Simulation summary

Crystal & Symmetry & Case & Method & Remark & Effective mass of electrons [mₑ] \\
\hline
RbSc₅Te₂Se₆ & Cm & - & SOGGA & - & 0.80 \\
AgNCO & P21/m & - & rev-vdW-DF2 & - & 2.08 \\
K₄AuBr₂Cl & P2/m & - & DFT (PBEsol) & - & 0.67 \\
Cu₂SnCl₆ & R3̄ & isolated sheet, number of layers: 1 & r2SCAN+D3(BJ) & - & 0.55 \\
Ba₅TaNb₃O₁₅ & P3m1 & - & DFT (PBEsol) & - & 0.91 \\
Sn₂Si₅C & I4̄ & - & DFT-LDA & - & 0.24 \\
CsKLaBiSe₄ & P2/m & - & HSE06 hybrid DFT & doubtful & 0.31 \\
BaSI & C2/m & - & r2SCAN+D4+SOC & doubtful & 0.76 \\